formula; symmetry; theory; plasma frequency [eV]; rms Fermi velocity [×10⁵ m/s]; resistivity times mean free path [×10⁻¹⁶ Ω m²]; lowest plasma frequency [eV]; highest plasma frequency [eV]; resistivity times mean free path along best axis [×10⁻¹⁶ Ω m²]
Ag4Ga3; R-3, rhombohedral; r2SCAN; 5.12; 7.79; 15.6; 4.87; 5.58; 13.0
Sc2HfFe9; R-3m, rhombohedral; r2SCAN; 3.17; 3.18; 18.1; 2.43; 3.48; 15.3
Ca2Rh4ZnSb3; P-4m2; r2SCAN; 3.67; 4.56; 17.8; 3.31; 3.84; 16.1
GdCoIn5; P4/mmm, tetragonal; r2SCAN; 3.63; 5.90; 23.5; 3.10; 3.86; 21.3